Calculated properties

Q: What does r²SCAN give for B trapped at a vacancy of Si in Ni₂Si (Pnma) (boron with 9 Ni in its first coordination shell)?
A: The q_Bader(B) is -0.16 e and the B Bader volume is 8.1 Å3.

Q: What does r²SCAN give for a B–P defect pair (B_Si–P_Si) in hafnon (HfSiO₄) (charge 0, atom: B with 4 O at 1.50 to 1.51 Å, part of the defect)?
A: The net Bader charge on B in the ground state is 2.38 e.

Q: What does r²SCAN give for one additional B atom incorporated in an amorphous TiSi matrix (in one cell, at the most stable site, with nearby atoms Si 2.11, Si 2.15, Si 2.19, Ti 2.30, Ti 2.32, Si 2.37, Ti 2.39, Ti 2.47, Ti 2.77 Å away) (remark: a learned potential made the glass)?
A: The Bader atomic charge q(B) is -1.68 e, the est. partial vol. of B is 0.9 Å3 and the largest displacement of any host atom (here Si) is 0.19 Å.

Task: estimate the r²SCAN result for B on Si's site next to Ge on Si's site in 4H-SiC (P63mc) (4H polytype, charge -1, on the Si site with 4 C at 1.89 to 1.90 Å, atom: B with 4 C at 1.74 to 1.79 Å, part of the defect).
Answer: net Bader charge on B in the ground state 1.74 e

Q: What does r²SCAN give for B trapped at a vacancy of N in Ta₄N₅ (I4/m) (energetically most favorable N site, B adjacent to 5 Ta)?
A: The q_Bader(B) is -1.48 e and the B Bader volume is 11.8 Å3.

Q: What does r2SCAN on r2SCAN+rVV10 geometries give for a B atom (in B2H6; bonded to 4 H) of reacted B2H6 (rearranged) on clean GaN(101̄0) surface (adsorbed at an areal density of 1.01/nm²) (remark: other products may be lower)?
A: The B Bader charge (ground state) is 1.76 e, the Bader atomic charge q(B) in the core-hole final state, hole charge counted is -0.01 e and the adsorbate's uptake of Bader electrons in response to core ionisation (overstates the charge transfer) is 0.28.